DFT results

free-standing InSe monolayer with Sb at the Se site was studied in HSE06 (remark: such values missed their lab check), where its transition level above valence band (0/-1) equals 1.06 eV, its transition level below conduction band (0/-1) equals 1.21 eV and its transition level relative to the vacuum level (0/-1) equals -5.38 eV. Within RPBE//rev-vdW-DF2, the reaction dmap* + HI* → Hdmap* + I* on Ni(111) (Hdmap: 1-dimethylamino-2-propanol, dmap: 1-dimethylamino-2-propoxide) (remark: the path may rise further; only an estimate, as no saddle converged) is found to have an activation barrier from the separately adsorbed reactants of 0.60 eV. Within ωB97X-D3(BJ), the transition state of the gas-phase abstraction Ru(EtCp)(dmpd) + H → Ru(cyclo[C(CHCH3)CHCHCHCH])(dmpd) + H2 (doublet path; dmpd: 2,4-dimethylpentadienyl) is found to have a C-H distance (breaking bond) of 1.28 Å, a C-H Mayer bond order (breaking bond) of 0.55, a H-H distance (forming bond) of 1.00 Å and a H-H Mayer bond order (forming bond) of 0.41. Fe_2 cluster on the clean m-HfO2(-111) surface was studied in r2SCAN+rVV10 (remark: this method missed its lab check; reactions weren't searched for, so a lower one may exist), where its energy of a form that breaks surface bonds, relative to the lowest intact form equals -0.02 eV. The etch step *MoBr2 + *Br → MoBr3(g) (the Mo is an adatom, and takes Br from the terrace) on Mo(110) with 0.9 Br/nm² on the terrace (1.12 nm² supercell) was studied in RPBE//r2SCAN+rVV10 (remark: not checked against measurements; other bonds change too), where its reaction energy (to the adsorbed products, before desorption) equals 0.58 eV. Within HSE06+D3(BJ), an O dangling bond (one Al back-bond) near the a-Al2O3/1L-WSe2 interface (1.2 Å into the amorphous Al2O3 from interface 2, Fermi level at the VBM of monolayer WSe2, against H2 molecules) (remark: one site in one model; not converged with the cell's size; not checked against measurements) is found to have a formation energy from the H-passivated site (charge +1) of 3.73 eV. Within r2SCAN, Li interstitial in a-In2O3 (charge state q = +1, lowest-energy site per supercell, averaged over supercells) (remark: a learned potential made the glass) is found to have a Bader charge of Li of 0.88 e and a net spin moment of 0 μB. the reaction CHCHCHCHCO* + O* → CCHCHCHCO* + OH* on Co(0001) was studied in optB88-vdW//rev-vdW-DF2 (remark: not checked against measurements), where its reaction energy (each species adsorbed separately) equals 0.18 eV. Within transition-state theory with Eckart tunneling on PW6B95-D3(BJ)//ωB97X-D3(BJ), the gas-phase ligand exchange Cu(acac)2 + SiH3N(CH3)2 → Cu(N(CH3)2)(acac) + SiH3OC(CH3)(CHC(CH3)(O)) (acac: acetylacetonate) (remark: not checked against measurements) is found to have a log10 of the rate constant in cm³ molecule⁻¹ s⁻¹ (100 °C, high-pressure limit) of -25.6, a log10 of the rate constant in cm³ molecule⁻¹ s⁻¹ (200 °C, high-pressure limit) of -23.5, a log10 of the rate constant in cm³ molecule⁻¹ s⁻¹ (300 °C, high-pressure limit) of -22.2 and a log10 of the rate constant in cm³ molecule⁻¹ s⁻¹ (400 °C, high-pressure limit) of -21.2. Within r2SCAN+rVV10, a shorted capacitor of wurtzite AlN (0001) between Ru(0001) electrodes (6 cation planes thick, hcp Ru strained to fit the film, abrupt single-domain model, planes counted from the interface that the polarization points away from) (remark: not checked against measurements) is found to have a mean cation Bader charge in cation plane 1 of 2.39 e, a mean cation Bader charge in cation plane 2 of 2.40 e, a mean cation Bader charge in cation plane 3 of 2.40 e, a mean cation Bader charge in cation plane 4 of 2.40 e, a mean cation Bader charge in cation plane 5 of 2.40 e and a mean cation Bader charge in cation plane 6 of 2.28 e. the gas-phase reaction Mo(C6H6)2 → Mo(C6H6) + C6H6 was studied in PBE0-D3(BJ) (remark: not checked against measurements), where its bond dissociation enthalpy at 298 K equals 339.5 kJ/mol and its reaction entropy at 298 K and 1 bar equals 181 J/(mol K). the reaction of adsorbed CH with adsorbed O to form adsorbed OH and adsorbed C on Cu(111) was studied in harmonic transition-state theory on r2SCAN+rVV10//rev-vdW-DF2 (remark: the same calculation in rev-vdW-DF2 missed its lab check on barriers), where its log10 of the forward rate constant in s⁻¹ (200 °C, per site at unit coverages) equals -4.9, its log10 of the forward rate constant in s⁻¹ (300 °C, per site at unit coverages) equals -1.7, its log10 of the forward rate constant in s⁻¹ (400 °C, per site at unit coverages) equals 0.6 and its log10 of the backward rate constant in s⁻¹ (300 °C, per site at unit coverages) equals 3.7.